Simulation summary

monoclinic Mn(SeO3)2 in P2_1/c, monoclinic | r²SCAN+U (remark: without LO-TO splitting) | highest zone-center phonon: 828 cm⁻¹
rhombohedral MgZn2WO6 in R3, rhombohedral | r²SCAN (remark: without LO-TO splitting) | highest zone-center phonon: 828 cm⁻¹